Computed values

r²SCAN on r²SCAN+rVV10 geometries predicts that an O atom (in C8H12HfNO2; bonded to C and Hf; accepting an H bond from O; one of 2 alike) of the adsorbed product of the step O-Hf(C5H5)(NMe2)2* + HCOOH → O-Hf(C5H5)(NMe2)(O2CH)* + HNMe2 (earlier: HfCp(NMe2)3 binds at O-H and loses NMe2 as HNMe2) on α-cristobalite SiO2 (101) with silanol number α_OH = 4.9 nm⁻² (single silanols) (coverage 0.61 per nm²) (remark: the product may have lower forms) has a ground-state q_Bader(O) of -1.26 e, a net Bader charge of the core-ionized oxygen atom, core-hole charge included of -0.73 e and an increase in the adsorbate's Bader electron population with the core hole (an overestimate of the charge transfer) of 0.10.